formula; symmetry; case; method; remark; result
cleavage of hydrogen from surface-bound CH2NH, with CH2N and H both staying adsorbed, on Al3Ti(110) terminated by aluminum; -; -; rev-vdW-DF2; not checked against measurements; reaction energy for separately adsorbed reactants and products -0.43 eV
unmodified HfO2(-111) in the monoclinic phase; -; ordered monolayer of the phosphonic acid C6H7O3P (R-PO(OH)2 → RPO3H* + H*, R = phenyl, H* on a surface anion), 2.29 molecules per nm², 1 per cell; rev-vdW-DF2; "this kind of calculation missed its lab check; such tilts were far too large; protons moved, so the layer isn't quite the equation's product"; cant angle of the chains from the surface normal 9 deg
surface reaction TiCl2(ads) → TiCl(ads) + Cl(ads) on C49-TiSi2(021) with Si termination (lattice parameters a < c < b); -; -; rev-vdW-DF2; -; "d(Ti–Cl) at the transition state for the bond being cleaved 3.16 Å; magnitude of the TS imaginary frequency with the slab atoms held fixed 55 cm⁻¹; net charge on the adsorbate at the saddle point (Bader partitioning) 0.01 e; ZPE correction to Ea,fwd -0.01 eV"
PhNH2 on bare Ta(110); -; coverage 0.81 per nm², intact; r2SCAN+rVV10; -; "adsorption-induced deformation energy of the surface 0.53 eV; E_def(adsorbate) 0.71 eV; interaction energy of the deformed adsorbate and surface -5.16 eV; Ec^nl contribution to E_ads -0.78 eV"
InGaZnO4; P2/m, No. 10; aluminum–vacancy complex (Al_Ga–V_Zn), Ga and Zn ordered in rows, charge -1, spin 1/2, about C1 symmetry, nucleus: Ga with 4 O at 1.83 to 1.89 Å, 2.39 Å from the atom with the most spin; HSE06; this charge is never the stable one; "⁶⁹Ga quadrupolar coupling constant CQ -20.3 MHz; quadrupole asymmetry parameter 0.68; Voronoi spin population of the atom -0.005 electrons; local s-channel spin population (PAW-sphere projection) -0.003 electrons; PAW-sphere p spin population of the atom -0.005 electrons; d-orbital spin population in the atom's PAW sphere 0.002 electrons"
reaction Ni(CH3C(CH2)CH3)Cl* → NiCl* + CH3C(CH2)CH3* on Al/Ni-terminated NiAl(110); -; -; r2SCAN+rVV10//rev-vdW-DF2; this method puts whole depositions too far uphill; reaction energy for separately adsorbed reactants and products 0.87 eV
substrate-free 1L 2H-MoS2 with one Y adatom; -; -; HSE06; such values missed their lab check; "ε(2+/1+) − Ev 0.62 eV; Ec − ε(2+/1+) 1.60 eV; (+2/+1) charge transition level relative to the vacuum level -5.75 eV"
clean Cu(111) vs. amorphous SiO2 with 4.1 OH/nm²; -; "initial uptake of (cyclopentadienyl)tris(dimethylamido)hafnium after the inhibitor benzotriazole (100 Pa; a full layer wherever it stays), precursor at 10 Pa"; transition-state theory on rev-vdW-DF2//r2SCAN+rVV10 (no better than guessing on published processes); "this method missed its lab check on sticking probabilities; first steps on ideal surfaces, not a film's selectivity; one patch of a glass that a learned potential made; the slab has a lower form; this approach missed its lab check on selectivity; uptake on Cu(111) is rough; uptake on SiO2 is rough"; "log10 of the Cu(111)/SiO2 uptake rate ratio at 150 °C -43.3; log10 of the Cu(111)/SiO2 uptake rate ratio at 250 °C -35.4; log10 of the Cu(111)/SiO2 uptake rate ratio at 350 °C -30.1"
Al(C2H5)Cl2 adsorbed on Al/Ir-terminated IrAl(110); -; -; detailed balance with unit sticking on rev-vdW-DF2; this method missed its lab check on binding energies; "log10 k_des(200 °C) in s⁻¹ -3.2; log10 k_des(300 °C) in s⁻¹ 0.5; log10 k_des(400 °C) in s⁻¹ 3.0"
wurtzite GaN; P63mc, No. 186; sulfur–nitrogen complex (S_N–N_i), charge 0, atom: N with 1 S at 1.64 Å and 3 Ga at 1.87 to 2.28 Å, 1.6 Å from the defect; r²SCAN; -; "ground-state Bader charge of N -1.58 e; defect-induced change in the Bader charge on nitrogen 0.03 e"
a shorted capacitor of polar (Pca21) Hf0.5Zr0.5O2 (111) between Ru(0001) electrodes; -; 6 cation planes thick, ordered alloy, hcp Ru strained to fit the film, abrupt single-domain model, polarization counted from cubic fluorite, with 1/2 H added for each outermost cation at its top interface, polarized away from the top interface, at the interface that the polarization points away from; r2SCAN+rVV10; not checked against measurements; "Hf(film)–Ru(electrode) contacts per unit interface area 15.5 per nm²; shortest Hf(film)–Ru(electrode) distance 3.08 Å; average Hf–Ru contact length (Hf in the film, Ru in the electrode) 3.49 Å; Zr(film)–Ru(electrode) contacts per unit interface area 11.0 per nm²; shortest Zr(film)–Ru(electrode) distance 3.17 Å; average Zr–Ru contact length (Zr in the film, Ru in the electrode) 3.45 Å"
tetragonal PbTiO3; -; molybdenum dopant on a titanium site (Mo_Ti); HSE06; "less sure for a partly filled d or f shell; the host's gap is unsure"; "ε(2+/1+) − Ev 1.54 eV; Ec − ε(2+/1+) 1.60 eV; ε(1+/0) − Ev 2.39 eV; donor ionization energy (1+/0) 0.76 eV"
Cl-loss channel forming CoOCl⁻ in DEA to gaseous CoOCl2; -; -; PBE0-D3(BJ)//ωB97X-D3(BJ); not checked against measurements; thermochemical onset at 0 K -0.92 eV
gaseous SnMe3(dmae); -; name: (2-dimethylaminoethoxo)trimethyltin; B2GP-PLYP-D3(BJ)//ωB97X-D3(BJ); not checked against measurements; "vertical ionization energy 8.44 eV; adiabatic IP 7.17 eV"
pair of neutral Hf and Pt atoms in vacuum; -; lowest electronic state found, head-on collision, by centre-of-mass energy; scalar-relativistic ωB97M-V; "not checked against measurements; lacks spin-orbit coupling, which matters here"; "distance of closest approach at 1 eV 1.779 Å; distance of closest approach at 3 eV 1.727 Å; distance of closest approach at 10 eV 1.610 Å; distance of closest approach at 30 eV 1.440 Å; distance of closest approach at 100 eV 1.209 Å"
clean Si(001)-(2×1); -; reaction H2O(g) → OH* + H* (dissociative adsorption) at neighbouring atoms of two dimers in one row (bare Si and bare Si), 2.36 nm² cell; HSE06-D3(BJ)//r2SCAN+rVV10; not checked against measurements; E_ads before reaction (negative = bound) -0.89 eV
gaseous In(SiCl3)Cl2; -; name: dichloro(trichlorosilyl)indium; ωB97X-D3(BJ); -; "Hirshfeld partial charge on indium 0.51 e; Hirshfeld charge on the trichlorosilyl ligand 0.00 e; charge from Hirshfeld population analysis on each terminal Cl bound to the central In -0.26 e"
the gas-phase dissociative electron attachment e⁻ + RhF2 → RhF + F⁻; -; -; CCSD(T)//ωB97X-D3(BJ); not checked against measurements; thermochemical onset at 0 K 1.14 eV
amorphous In-Ga-Zn oxide (In:Ga:Zn = 2:1:1); -; Ga atom (bonded to 4 O at 1.80 to 1.94 Å), defect-free, quenched sample 4; r2SCAN with semicore states; "such values missed their lab check; a learned potential made the glass"; ⁷¹Ga quadrupolar coupling constant C_Q -32.9 MHz
slab model of the monoclinic Hf0.5Zr0.5O2 (111) surface (P21/c, free-standing, 5 cation layers); -; Hf and Zr in alternate planes, with 2 H2O taken up on each face per 49 Å² cell; PBEsol on r2SCAN+rVV10 geometries; the same calculation in r2SCAN+rVV10 missed its lab check; "specific surface energy (mean of both faces, relative to the crystal and free H2O at 0 K) 0.29 J m⁻²; average adsorption energy E_ads per H2O molecule, referenced to the clean slab (negative if favourable) -1.606 eV"
hydroxylated α-cristobalite SiO2(101) (single silanols, 4.9 OH/nm²); -; "surface O atom (bonded to H and Si, and to Hf of the adsorbate; level with the adsorbate-free surface's top heavy atom) beside the adsorbed product of the step O-Hf(NEtMe)3* + H2O2 → O-Hf(NEtMe)2(OOH)* + HNEtMe (earlier: Hf(NEtMe)4 binds at O-H and loses NEtMe as HNEtMe), coverage 0.61 per nm²"; r2SCAN+rVV10; the product may have lower forms; "r(O-H) 0.96 Å; r(O-Si) 1.65 Å; d(O–Hf_ads) 2.48 Å"
one Rh atom on free-standing monolayer 1H-MoS2 with two S vacancies, one in each face and as close as they can be; -; -; RPBE on r2SCAN+rVV10 geometries; the same calculation in r2SCAN+rVV10 missed its lab check; "E_bind at the most favourable binding site, free-atom reference, positive when bound 3.82 eV; relative energy of the permeation transition state (reference: isolated atom) -0.72 eV; energy at the most stable site relative to an adatom on the pristine sheet -1.46 eV; transition-state energy of through-layer migration, adatom on the pristine layer as reference 1.63 eV"
3C-SiC; F-43m, No. 216; carbon–silicon divacancy (V_C–V_Si), 3C polytype, charge 0, spin 1, about C3v symmetry; HSE06; -; "total carbon spin population 1.90 electrons; total silicon spin population 0.10 electrons"
low-k organosilicate glass (SiCOH) with a 1:1 CH3:Si ratio (Si22C22O33H66 supercell); -; reaction Si-CH3 + H2O → Si-OH + CH4 of one molecule with one Si-CH3 bond, at one 1.84 Å bond picked for a low transition state, with the attacked Si bonded to 3 O and 1 C, and the leaving C to 3 H and 1 Si at angles of 111°, 111° and 112° to the bond; r2SCAN on r2SCAN+rVV10 geometries; "barely checked against measurements; the glass is a bond-switching model; probably about 0.2 eV too low, to judge by coupled cluster on molecules"; "energy of the transition state with respect to the separated reactants (free molecule and glass) 1.64 eV; transition-state energy above the molecule's lowest state beside the bond 1.92 eV"